{"compound": "a-In–Ga–Zn–O with cation ratio In:Ga:Zn = 2:2:1", "system": "Ga atom (bonded to 5 O at 1.88 to 2.31 Å), quenched sample no. 6, free of defects", "method": "HSE06 on r2SCAN geometries", "remark": "such values missed their lab check; a learned potential made the glass", "⁷¹Ga QCC (C_Q) [MHz]": -10.5}